Simulation summary

compound & space group & method & volume [Å³ per atom] \\
\hline
CsSbTeO6 & Imma, No. 74 & HSE & 14.8 \\